{"formula": "barium antimonide (BaSb)", "sg": "C2/m", "xc": "PBEsol", "V/N [Å³ per atom]": 38.1}